WC run on LuPb₂(101) slab in I4/mmm, slab thickness = 10.9 Å (remark: doubtful: it includes the strain energy of another functional's geometry) finished: surface formation energy = 0.76 J/m^2
GGA-PBEsol run on LaNbPO in P4/nmm, (100) surface, 8.0 Å film finished: surface formation energy = 1.54 J/m^2
HSE12 run on Cs4RbCuSb2 in R-3m, (10-10) surface, 9.1 Å film (remark: doubtful: it includes the strain energy of another functional's geometry) finished: surface formation energy = 0.21 J/m^2
GGA-PBEsol run on B₃TaTi(001) slab in Cmcm, slab thickness = 9.2 Å finished: surface formation energy = 4.05 J/m^2
r²SCAN run on RbLi2InCl6 in R-3, (11-20) surface, 9.6 Å film finished: surface formation energy = 0.23 J/m^2
SevenNet-0 (machine-learned potential) run on hexagonal La₂O₃(101̄1) slab in P3̄m1, slab thickness = 5.9 Å finished: surface formation energy = 0.73 J/m^2
rev-vdW-DF2 run on BaPtSr(112̄0) slab in P3m1, slab thickness = 8.8 Å (remark: doubtful: it includes the strain energy of another functional's geometry) finished: surface formation energy = 0.61 J/m^2
PET-MAD-S 1.6 (machine-learned potential) run on IrRhSi₂Zn₄(112̄0) slab in P6̄m2, slab thickness = 6.0 Å (remark: doubtful: the cell's symmetry or starting geometry may have kept it from a lower structure) finished: surface formation energy = 1.48 J/m^2
GGA-PBEsol run on InNTi₃(100) slab in C2/m, slab thickness = 13.3 Å finished: surface formation energy = 1.76 J/m^2
PET-MAD-S 1.6 (machine-learned potential) run on Mo₃Si₂V₃(101̄0) slab in R32, slab thickness = 5.8 Å finished: surface formation energy = 2.90 J/m^2
HSE run on ordered Ba₀.₅Sr₀.₅Te(110) slab in P4/mmm, slab thickness = 17.0 Å finished: surface formation energy = 0.26 J/m^2
r2SCAN+rVV10+SOC run on CdGeSe₄Tl₂(001) slab in I4̄2m, slab thickness = 10.0 Å finished: surface formation energy = 0.91 J/m^2